1. amorphous SiO2 film surface with an areal OH density of 4.1/nm², reaction O-H* + MoOCl4 → O-MoOCl3* + HCl at a full inhibitor layer of butylphosphonic acid (bound by BuPO3H2 + OH* → PC4H10O3* + H2O; 3.4 per nm²), less one molecule per cell,, lateral cell area 1.45 nm², under 10 Pa of gas: transition-state theory on rev-vdW-DF2//r2SCAN+rVV10 (remark: not checked against measurements; one patch of a glass that a learned potential made; the slab has a lower form; with estimated vibrations) log10 of net reaction events per site per second at 250 °C, disregarding competing reactions -10.0, log10 of net reaction events per site per second at 400 °C, disregarding competing reactions -8.0, log10 of net reaction events per site per second at 550 °C, disregarding competing reactions -6.7
2. a-Si3N4 with 4.3 NH2/nm² and 4.3 NH/nm², reaction RuCpEt(CO)2 → RuC9H10O2* (in which the surface's Si-N bond parts; RuCpEt(CO)2 = dicarbonyl(cyclopentadienyl)(ethyl)ruthenium) at a full inhibitor layer of acetylacetone (enol) (bound by Hacac + NH2* → C5H7O2* + NH3; 3.4 per nm²), lateral cell area 1.16 nm², under 10 Pa of gas: transition-state theory on HSE06-D3(BJ)//r2SCAN+rVV10 (remark: not checked against measurements; from a constrained structure, not a true saddle; its edge-sharing tetrahedra may be unusually reactive; one patch of a glass that a learned potential made; the final products' energy is unknown; the slab has a lower form; with estimated vibrations) log10 of net reaction events per site per second at 150 °C, disregarding competing reactions -63.0, log10 of net reaction events per site per second at 250 °C, disregarding competing reactions -51.5, log10 of net reaction events per site per second at 350 °C, disregarding competing reactions -43.7
3. bare Ru(0001), reaction HfCp(NMe2)3 → Hf(C5H5)(NMe2)2* + NMe2* (HfCp(NMe2)3 = (cyclopentadienyl)tris(dimethylamido)hafnium) at a full inhibitor layer of ethanol (bound by EtOH → C2H5O* + ½ H2; 5.7 per nm²), 1.57 nm² cell, gas at 10 Pa: transition-state theory on rev-vdW-DF2//r2SCAN+rVV10 (remark: not checked against measurements; a product has no bond to the surface, and might desorb; an unconfirmed saddle; includes a rearrangement of the surface; the inhibitors move aside, over an unknown barrier; with estimated vibrations) log10 of net reaction events per site per second at 150 °C, disregarding competing reactions -22.5, log10 of net reaction events per site per second at 250 °C, disregarding competing reactions -19.5, log10 of net reaction events per site per second at 350 °C, disregarding competing reactions -17.5